First-principles data

Task: estimate the rVV10 result for C7H4F2Se (space group P21/m) (at 0.5 GPa).
Answer: conduction-band effective mass 1.28 mₑ